When a (100) slab of tetragonal SnPbSeTe (P4/nmm) (8.8-Å-thick slab) is calculated with r2SCAN meta-GGA, the surface energy γ is 0.23 J/m².